{"formula": "one Cu adatom on Cu(111) with substitutional W at x = 0.25 in the first atomic layer", "xc": "DFT (PBEsol)", "remark": "the added element's arrangement is assumed", "distance to the nearest Cu atom (at its lowest site) [Å]": 2.31, "height above the clean surface's outermost atom (at its lowest site) [Å]": 1.63, "Bader charge (at its lowest site) [e]": 0.00, "magnitude of its Hirshfeld spin moment (at its lowest site) [μB]": 0.01}